Computed values

amorphous HfO<sub>2</sub> with 6.7 OH/nm², trimethylindium adsorbed, 1.19 nm² cell
functional: r2SCAN+rVV10
remark: one patch of a glass that a learned potential made
closest In···O contact, In of the molecule to O of the surface: 2.34 Å
Bader charge of the adsorbate: -0.05 e